{"compound": "orthorhombic Al₃Ni₅", "space_group": "Cmmm", "system": "interstitial oxygen, a < b setting", "method": "r2SCAN meta-GGA", "ΔV_rel, 192-site supercell [Å3]": 12.1, "distance from the point-defect atom to the closest aluminum atom [Å]": 1.73}
{"compound": "an isolated pair of neutral Kr and Rh atoms", "system": "lowest electronic state found, relative to the separate atoms", "method": "scalar-relativistic r2SCAN", "remark": "not checked against measurements", "interatomic potential at 2.2 Å [eV]": 0.581, "interatomic potential at 2.4 Å [eV]": 0.250, "interatomic potential at 2.6 Å [eV]": 0.168, "interatomic potential at 2.8 Å [eV]": 0.034, "interatomic potential at 3 Å [eV]": -0.017}
{"compound": "amorphous HfO₂ with 6.7 OH/nm²", "system": "reaction O-H* + HfCl4 → O-HfCl3* + HCl at a full inhibitor layer of ethanethiol (bound by EtSH + OH* → C2H5S* + H2O; 3.3 per nm²), less one molecule per cell,, surface cell area 1.19 nm², p = 10 Pa", "method": "transition-state theory on HSE06-D3(BJ)//r2SCAN+rVV10", "remark": "not checked against measurements; one patch of a glass that a learned potential made; with estimated vibrations", "log₁₀ of the net reaction rate per surface site (s⁻¹) at 150 °C, side reactions ignored": -6.3, "log₁₀ of the net reaction rate per surface site (s⁻¹) at 250 °C, side reactions ignored": -2.6, "log₁₀ of the net reaction rate per surface site (s⁻¹) at 350 °C, side reactions ignored": -0.1}
{"compound": "aq. reaction producing CH₃COOH + Si(GeH₃)(SiH₃)₂(OSiH₂OH) from CH₃C(O)OOH + Si(GeH₃)(SiH₃)₂(SiH₂OH)", "system": "1 M in pure H2O, no dissociation, no explicit solvent waters", "method": "DLPNO-CCSD(T)/CBS//B3LYP-D4 plus ωB97M-V/SMD solvation", "remark": "checked against only a few measurements", "change in Gibbs energy on reaction at 25 °C [kJ/mol]": -507.3}
{"compound": "orthorhombic AlHf", "space_group": "Cmcm", "system": "Al_Hf–V_Hf defect complex", "method": "DFT (PBEsol)", "remark": "the same calculation in r2SCAN missed its lab check on diffusion in compounds; its lowest form is Al vacancy plus 2 × Al on Hf's site; a lower path may exist", "migration energy along the c axis [eV]": 1.80, "activation enthalpy for diffusion parallel to c, ΔHf + ΔHm, at stoichiometry and 300 °C [eV]": 5.55, "migration barrier along the c axis relative to the lowest metastable state on the path [eV]": 1.65}
{"compound": "Si(001)-(2×1):H surface", "system": "band of the bend of GeH bonded to Ge and two Si (4 modes per cell) at the reacting site after the step H* + H* → H2(g) (with one atom from each of two neighbouring top atoms that aren't dimerised (GeH-H and GeH-H); each site atom also has an outer H), A_cell = 2.4 nm²", "method": "rev-vdW-DF2", "remark": "not checked against measurements; the product may have lower forms", "IR intensity per cell with the field normal to the surface [km/mol]": 0.3}
{"compound": "4H-SiC", "space_group": "P6₃mc", "system": "interstitial titanium, 4H polytype, charge +2, spin 1, about C3v symmetry, nucleus: C with 4 Si at 1.88 to 1.89 Å, 4.81 Å from the atom with the most spin, mean of 6 alike", "method": "HSE06 hybrid DFT", "¹³C hyperfine A-tensor eigenvalue closest to zero [MHz]": 2.15, "¹³C hyperfine principal value A2 (intermediate in magnitude) [MHz]": 2.21, "principal ¹³C hyperfine coupling constant of largest magnitude [MHz]": 2.98, "core-polarization contribution to the ¹³C isotropic hyperfine coupling constant [MHz]": -0.12}
{"compound": "Ru(CH₃C(CH)C(CH₂)CH₃)* → Ru* + CH₃C(CH)C(CH₂)CH₃* on Ru(0001)", "method": "harmonic transition-state theory on rev-vdW-DF2", "remark": "this method missed its lab check on barriers", "log10 of the rate constant of the forward reaction in s⁻¹ at 200 °C": 10.5, "log10 of the rate constant of the forward reaction in s⁻¹ at 300 °C": 10.8, "log10 of the rate constant of the forward reaction in s⁻¹ at 400 °C": 11.1, "base-10 logarithm of the per-site reverse rate constant in s⁻¹ at 300 °C and unit coverages": 7.7}
{"compound": "the gas-phase dissociative ionization e⁻ + AcOEt → CH3CH2OCO + CH3⁺ + 2 e⁻", "system": "parent molecule: ethyl acetate", "method": "r2SCAN-D4//ωB97X-D3(BJ)", "reaction threshold energy from thermochemistry at 0 K [eV]": 13.84}
{"compound": "Cl substituting for Si at the metastable form of the coincidence interface of C54 TiSi2(001) with N-terminated wurtzite AlN(000-1)", "system": "most stable site, one solute atom per 0.79 nm², matched at 4:9 surface cells, rotated by 0.1°, AlN strained by 2.5% and 1.9%, with a the shortest axis and c the longest", "method": "r2SCAN meta-GGA", "remark": "an idealized interface, with no sites tried inside the AlN; the clean interface may be only metastable", "nearest Ti neighbor distance of the Cl solute [Å]": 2.32, "nearest Al neighbor distance of the Cl solute [Å]": 2.67, "nearest N neighbor distance of the Cl solute [Å]": 2.73, "nearest Si neighbor distance of the Cl solute [Å]": 3.02, "Bader charge of the Cl solute [e]": -0.76, "Cl solute Voronoi volume [Å3]": 19.8}
{"compound": "GaN", "system": "indium-for-gallium substitution neighboring the nitrogen vacancy, charge +1, atom: Ga with 3 N at 1.92 to 1.93 Å, 2.0 Å from the defect", "method": "HSE06 ΔSCF on r2SCAN geometries", "remark": "such values missed their lab check, which had only other elements", "change in gallium 2p binding energy from its perfect-crystal value [eV]": 0.83}
{"compound": "gas-phase reaction SiBr4 → SiBr3 + Br", "method": "a collision-limit estimate on ωB97M-V//PBE0-D3(BJ) with Lindemann falloff", "remark": "not checked against measurements", "log10 of the upper-bound first-order rate constant (s⁻¹) at 300 °C under 100 Pa of N₂": -16.6}
{"compound": "dissociation of AsHBr into AsH and Br in the gas phase", "method": "CCSD(T)//ωB97X-D3(BJ)", "remark": "not checked against measurements", "bond dissociation energy (BDE) at 0 K [eV]": 2.49}
{"compound": "Si₂H₆(ads) → SiH₃SiH₂(ads) + H(ads) on tetragonal MoSi₂(110) (Mo/Si termination)", "method": "rev-vdW-DF2", "remark": "it probably has a faster way to split", "r(Si···H) of the scissile bond in the transition structure [Å]": 3.41, "magnitude of the imaginary frequency at the transition state in the rigid-slab approximation [1/cm]": 514, "transition-state net Bader charge of the adsorbate [e]": -0.98, "ZPE correction to Ea,fwd [eV]": -0.05}
{"compound": "gaseous GeH4", "system": "name: germane", "method": "r2SCAN-D4//ωB97X-D3(BJ)", "remark": "this method's mean absolute error is over its lab check's limit", "vertical ionization energy [eV]": 12.01}
{"compound": "the gas-phase reaction Al(CH3CH(CH2)CH3)2(CH3) → AlH(CH3CH(CH2)CH3)(CH3) + CH3C(CH2)CH3", "method": "transition-state theory on PBE0-D3(BJ) with Lindemann falloff", "remark": "the same calculation in ωB97M-V missed its lab check on main-group rates; the saddle lies below the separated products", "log10 of the rate coefficient in s⁻¹ at 300 °C with N₂ as bath gas at 100 Pa": 3.5}
{"compound": "SiO₂ on (001) silicon", "system": "Si atom (bonded to 4 O at 1.57 to 1.66 Å; bonded to the added O; 3.2 Å into the amorphous SiO2 from the interface) at a Si dangling bond (backed by three O) with added O (charge -1; 3.0 Å into the amorphous SiO2 from the interface) in a stack", "method": "PBEsol ΔSCF on HSE06 geometries", "remark": "atoms' shifts narrowly missed their lab check; one small model of the interface; a bond of the stack has broken; the frozen core made Si's shifts 12% too large in test molecules; includes this model's interface dipole", "Si 2p core-level shift relative to the mean binding energy inside defect-free Si [eV]": 2.29, "Si 2p initial-state shift with respect to the average binding energy in the interior of the silicon without the defect [eV]": 0.06, "Si 2p final-state shift, referenced to the mean peak position in the interior of the pristine Si [eV]": 2.23}
{"compound": "monoclinic ZnGaInO₄", "space_group": "P2/m", "system": "interstitial hydrogen neighboring interstitial oxygen, ordered cation arrangement, net magnetization 0 μB (q = +1), 1 μB (q = 0), local-minimum rather than ground-state structure for q = +1", "method": "DD-r2SCAN", "remark": "a lower electronic state was found; one charge is never the lowest (negative U); one vibration describes it poorly; from an extrapolated curve; such barriers missed their lab check, and real ones can be far lower", "classical electron-capture energy barrier from the crossing of the configuration-coordinate curves, initial charge +1 [eV]": 0.88, "Marcus activation energy for electron capture by the defect in charge state +1 [eV]": 0.39, "Marcus hole-capture barrier, q = 0 [eV]": 0.08}
{"compound": "aqueous cleavage of the Ga-N bond of Ga(OH)2(H2O)-NHGa(OH)2(H2O) (a cluster model of GaN) by H2O2 (keeping its O-O bond)", "system": "3 extra explicit H2O, [etchant] = 1 M, incoming ligand coordinates to the metal first", "method": "ωB97M-V/SMD//B3LYP-D4", "remark": "this method missed its lab check; includes the metal's uptake of water; the metal may hold too few waters; forms with a further bridge, which can be much lower, were left out", "ΔE_elec of the reactant complex vs. separated reactants [kJ/mol]": -76.9, "electronic energy of TS1 (Ga–O bond formation and H transfer) relative to the separated reactants [kJ/mol]": -30.6, "relative electronic energy of the intermediate with the bond uncleaved and a new ligand other than water at the metal center (separated reactants = 0) [kJ/mol]": -71.1, "second-step (Ga–N bond scission) transition-state electronic energy relative to the reactants at infinite separation [kJ/mol]": -4.7, "E_elec(PC) rel. to isolated reactants [kJ/mol]": -76.7}
{"compound": "aqueous-phase [Ga(NH₃)₃(OH)(H₂O)₂]2+", "system": "octahedral, spin multiplicity 1", "method": "B3LYP-D4/C-PCM with no outer waters", "shortest bond length from Ga to ammonia [Å]": 2.060, "longest bond length from Ga to ammonia [Å]": 2.068, "bond length R(Ga–OH) [Å]": 1.878, "Ga–O(H2O) bond length [Å]": 2.174}
{"compound": "W(110) (clean surface)", "system": "MoCl5 adsorbed on a full inhibitor layer of (dimethylamino)dimethyl(octyl)silane (bound by SiMe2(nOct)(NMe2) → SiC11H26N* + CH3*; 1.3 per nm²), surface cell area 1.48 nm², p = 10 Pa", "method": "transition-state theory on optB88-vdW//r2SCAN+rVV10", "remark": "not checked against measurements; the inhibitors move aside, over an unknown barrier; with estimated vibrations", "base-10 logarithm of the equilibrium fractional coverage of the intact adsorbate at 400 °C, without reactions": 0.0}
{"compound": "gaseous AuF2", "system": "name: gold difluoride", "method": "PBE0-D3(BJ)//ωB97X-D3(BJ)", "remark": "not checked against measurements; not a one-electron transition, so may not be a spectrum's first strong band", "vertical ionization energy [eV]": 12.05}
{"compound": "atomic Si adsorbed on Al/Sc-terminated Al3Sc(111)", "method": "rev-vdW-DF2", "shortest Si–Al bond length between adsorbate and surface [Å]": 2.45}
{"compound": "first transition state in the aqueous cleavage of the Ge-O bond of GeCl(OH)2-OGeH3 (a cluster model of GeO2) by acid hydrolysis with H3O⁺", "system": "3 further explicit waters, etchant at 1 mol/L, associative path; at this point: Ge-O forms and H transfer", "method": "ωB97M-V/SMD//B3LYP-D4", "Ge-O Wiberg bond order (bond to the leaving group)": 0.61, "q_IAO(central Ge) [e]": 1.58, "leaving-oxygen IAO charge [e]": -0.84, "Ge-O Wiberg bond order (forming bond)": 0.26}